DFT results

formula	space group	theory	formation energy [eV/atom]
trigonal NbTi	P$\bar{3}$c1	r²SCAN	0.13